DFT results

With DFT (r2SCAN), we obtain for BaIrO3 (barium iridium trioxide) in P63mc, hexagonal (remark: doubtful: two programs disagree under PBEsol) an optical extinction coefficient at a wavelength of 193 nm of 1.290.
Calculations on ordered Si0.5Ge0.5O2 in I-4, tetragonal with hybrid DFT (HSE06) (remark: doubtful: two programs disagree under PBEsol) yield an optical extinction coefficient at a wavelength of 193 nm of 0.000.
With DFT (PBEsol), we obtain for Li2AgPSe4 in I-42m, tetragonal an optical extinction coefficient at a wavelength of 193 nm of 1.495 and an isotropically averaged refractive index n(λ → ∞) of 2.683.
Calculations on Zn substituting for Mg (site 2 of 2) in β-MgMoO4 in C2/m (1 in 4) with DFT (PBEsol) (remark: doubtful: two programs disagree under PBEsol) yield an optical extinction coefficient at a wavelength of 193 nm of 1.063.